Computed values

Compound & System & Functional & Remark & Energetically favoured charge state with the Fermi level at the valence-band maximum of single-layer WSe2 [e] & Stable charge state with the Fermi level at the conduction band minimum of monolayer WSe2 [e] \\
\hline
tungsten vacancy near the interface of h-BN on monolayer WSe2 & 3.2 Å deep in single-layer WSe2 (interface 2), Se-coordinated site, CN = 6 & HISS & one site in one model; shallow levels aren't counted; includes a wider rearrangement of the stack; the carrier is trapped on other atoms nearby & 1 & -2 \\